First-principles data

1. CdZnIn4O8 in I-4m2, N substituting for O (next to 3 In and 1 Zn), 1 in 16: PBEsol+D3(BJ) (remark: doubtful: it includes the strain energy of another functional's geometry) substitution energy E_sub 4.66 eV
2. ordered ZnTe0.25S0.25Se0.5 in No. 6: MACE-MPA-0 (machine-learned potential) isotropic shear modulus μ (Hill approximation) 22.66 GPa, Young's modulus (Voigt–Reuss–Hill average) 59.55 GPa, maximum zone-centre phonon frequency ω_max of the modelled cell 257.7 cm^-1, Poisson's ratio from the Hill-averaged bulk and shear moduli 0.314, polycrystalline longitudinal sound velocity 4.102 km/s, polycrystalline transverse sound velocity 2.136 km/s
3. MoGeSi(110) surface in No. 107, film thickness 4.6 Å: DFT (PBEsol) vacuum work function 4.31 eV
4. hexagonal close-packed Y(10-11) surface, film thickness 13.6 Å: WC (remark: doubtful: it includes the strain energy of another functional's geometry) surface formation energy 1.08 J/m^2
5. Co2Pd(11-20) surface in No. 164, film thickness 3.9 Å: DFT-LDA N(E) within ~0.2 eV of EF 1.298 states/eV per atom, degree of spin polarisation around EF -71.72 %, highest spin magnetic moment among all atomic sites 1.963 μB
6. Zn3S2Se(100) surface in No. 44, film thickness 7.7 Å: DFT (PBEsol) surface formation energy 0.48 J/m^2
7. GaAlPSb in P3m1, Pb substituting for Ga, 1 in 9: DFT-LDA theoretical ε(lowest unoccupied) − ε(highest occupied) 0.000 eV
8. BaMoS4 in I41/a, (001) surface, 4.1 Å film: PET-OMat-S (machine-learned potential) surface formation energy 0.13 J/m^2
9. CdSnTe3(11-20) surface in No. 160, film thickness 8.9 Å: MACE-MPA-0 (machine-learned potential) surface formation energy -0.01 J/m^2
10. ordered Sn0.5Si0.5C(11-20) surface in No. 160, film thickness 10.0 Å: r2SCAN meta-GGA (remark: doubtful: it includes the strain energy of another functional's geometry) surface formation energy 2.00 J/m^2
11. ordered ZnS0.5Te0.5(11-20) surface in No. 160, film thickness 4.1 Å: PBE+D3 ionization potential 5.69 eV
12. TaSn2S5Se in Cm, sheet, 1 layer: r2SCAN+rVV10 cleaving energy 0.26 J/m^2
13. ordered Sn0.5Ge0.5 in No. 186: DFT (PBE) (remark: doubtful) N(E) within ~0.2 eV of EF 0.025 states/eV per atom
14. SrCa7 in P-6m2: DFT-LDA ΔHf 0.01 eV per atom
15. HfTiC(11-20) surface in No. 160, film thickness 6.3 Å: DFT-LDA (remark: doubtful: it includes the strain energy of another functional's geometry) surface formation energy 3.28 J/m^2
16. Ir2P in Fm-3m, (111) surface, 9.7 Å film: r2SCAN+rVV10 (remark: doubtful: it includes the strain energy of another functional's geometry) surface formation energy 2.36 J/m^2
17. RuNiSi2 in No. 31: DFT (PBE) atomic volume 13.0 A^3/atom
18. Hf4Co7Ge6 in No. 229, Ti_Hf, 25% Ti substitution: DFT (PBEsol) cell parameter a 7.715 Å, mean dopant–neighbour distance over the 12 closest atoms 2.725 Å, volume change per atom -1.715 %
19. hcp Cu in P63/mmc, (0001) surface, 8.2 Å film: DFT (PBEsol) N(E) within ~0.2 eV of EF 0.359 states/eV per atom
20. CoSnCl6 in R3, sheet, 2 layers: rev-vdW-DF2 total magnetic moment per atom 0.38 μB per atom
21. LiO4I in I41/a, sheet, 2 layers: PBE+D3(BJ) theoretical Eg^dir 1.970 eV
22. MnP-type NiGe(110) surface, film thickness 8.7 Å: r2SCAN meta-GGA surface formation energy 1.65 J/m^2
23. ordered Si0.5Ge2.5N4 in No. 6, C_N (site 1 of 8), site fraction 1/16: r2SCAN meta-GGA substitution energy E_sub 2.85 eV
24. CoPtGeSi(100) surface in No. 4, film thickness 14.3 Å: DFT (PBEsol) (remark: doubtful: the k-mesh, or the interpolation on it, may be too coarse) N(E) within ~0.2 eV of EF 0.542 states/eV per atom